Simulation summary

4H-SiC (P63mc) with Mg on 1.56% of the C sites (7.6×10²⁰ cm⁻³), periodic array of neutral dopants, site beside 4 Si (hexagonal), at the undoped r2SCAN lattice, site symmetry m | r2SCAN (remark: not checked against measurements; another form is close in energy, and other methods may prefer it) | mean radius R_1 of the first coordination shell of Mg: 2.373 Å | shortest nearest-neighbour bond length at the magnesium atom: 2.236 Å | longest first-neighbour distance around the magnesium atom: 2.436 Å | off-site displacement of the magnesium atom: 0.71 Å | total spin moment per impurity: 2 μ_B | mean NN distance d_NN of the replaced atom (undoped host): 1.886 Å